Crystal; Symmetry; Functional; Calculated fundamental gap including spin–orbit effects [eV]
K8FeSb7S16; C2, no. 5; HSE06 hybrid DFT; 1.85